Computed values

* VNbO$_4$ (space group #65), without spin polarization: PBE+U near-Fermi-level density of states (DOS, window half-width ≈ 0.4 eV) 0.669 states/eV per atom